Formula  Space group  System  Method  Mean density of states in a window of roughly ±0.4 eV centred on EF [states/eV per atom]
tetragonal Ba4Ca5  I4/mmm  Y_Ba, 1 in 12  HSE12  1.099